First-principles data

t-zirconia, +2% uniaxial strain along [110]; PET-MAD-S 1.6 (machine-learned potential); E(ε) − E(0) 5.742 meV/atom; stress along the uniaxial loading direction (positive for tension) 8.083 GPa
monoclinic MgZn3Cd2O6 (space group Cm), -2% biaxial strain in the (100) plane; SevenNet-l3i5 (machine-learned potential); E(ε) − E(0) 4.642 meV/atom; average of the two in-plane principal stresses (tension taken as positive) -2.692 GPa
trigonal tellurium (space group P3_121), +1.5% biaxial strain in the (0001) plane; LDA; E(ε) − E(0) 1.844 meV/atom; average of the two in-plane principal stresses (tension taken as positive) 0.619 GPa
tetragonal ordered Ba0.5Sr0.5HfO3 (space group P4/mmm), +3% biaxial strain in the (001) plane; PET-MAD-S 1.6+D3(BJ) (machine-learned potential); E(ε) − E(0) 28.55 meV/atom; average of the two in-plane principal stresses (tension taken as positive) 10.14 GPa
monoclinic ordered Si1.5Ge1.5N4 (space group Pm), -2.25% biaxial strain in the (001) plane; PBEsol+D3(BJ) (remark: doubtful: it includes the strain energy of another functional's geometry); E(ε) − E(0) 15.73 meV/atom
W2C (space group Pbcn), -2.4% biaxial strain in the (001) plane; MACE-MPA-0 (machine-learned potential); E(ε) − E(0) 25.59 meV/atom; average of the two in-plane principal stresses (tension taken as positive) -13.87 GPa
Si2C3 (space group I-4m2), +5.4% shear strain between [110] and [001]; MEAM (force field); E(ε) − E(0) 11.78 meV/atom; shear stress σ_s 8.490 GPa
rhombohedral SrMgSe2 (space group R-3m), -0.75% biaxial strain in the (0001) plane; PET-OMat-S+D3(BJ) (machine-learned potential); E(ε) − E(0) 0.878 meV/atom; average of the two in-plane principal stresses (tension taken as positive) -0.767 GPa
orthorhombic CsGeI2Br (space group Pmmm), +1.6% biaxial strain in the (001) plane; PBE; E(ε) − E(0) 2.270 meV/atom; average of the two in-plane principal stresses (tension taken as positive) 0.564 GPa
TiO2-II (space group Pbcn), +2% biaxial strain in the (100) plane, other dimensions held; rigid-ion Morse (force field); E(ε) − E(0) 13.17 meV/atom; average of the two in-plane principal stresses (tension taken as positive) 9.680 GPa
hexagonal VMoN2 (space group P-6m2), +1.5% uniaxial strain along [11-20], other dimensions held; MACE-MPA-0 (machine-learned potential); E(ε) − E(0) 3.331 meV/atom; stress along the uniaxial loading direction (positive for tension) 7.475 GPa
Ba2ZnTeO6 (space group Fm-3m), -2% biaxial strain in the (001) plane; PBEsol; E(ε) − E(0) 6.104 meV/atom; average of the two in-plane principal stresses (tension taken as positive) -3.763 GPa
alpha-cristobalite silica, +1% biaxial strain in the (100) plane; PBEsol; E(ε) − E(0) -0.008 meV/atom; average of the two in-plane principal stresses (tension taken as positive) 0.356 GPa
Hf2TiSiO8 (space group I-4m2), +1.2% shear strain between [110] and [001]; PET-OMAD-S (machine-learned potential); E(ε) − E(0) 0.271 meV/atom; shear stress σ_s 0.672 GPa
monoclinic In6P5As (space group Cm), +2% uniaxial strain along [001]; GFN1-xTB (tight binding); E(ε) − E(0) 2.194 meV/atom; stress along the uniaxial loading direction (positive for tension) 1.343 GPa
monoclinic ordered Si0.5Ge0.5 (space group Cm), +3% shear strain between [010] and [001]; PET-MAD-S 1.6 (machine-learned potential); E(ε) − E(0) 2.691 meV/atom; shear stress σ_s 1.317 GPa